Computed values

formula & symmetry & system & method & result \\
\hline
monoclinic FeCo₄Ni₈ & #12 & at 2 GPa & DFT (r2SCAN) & density of states within about 0.4 eV of the Fermi energy 0.879 states/eV per atom; spin polarization near the Fermi level -68.05 %; largest single-site spin moment (m_max) 3.012 Bohr magnetons \\
orthorhombic La₂Cu₂O₅ & #55 & - & DFT (r2SCAN) & density of states within about 0.4 eV of the Fermi energy 0.238 states/eV per atom \\